Simulation summary

HSE06 run on As2OS2 (P-1) finished: calculated least direct gap = 2.13 eV, calculated band gap with spin-orbit coupling = 2.12 eV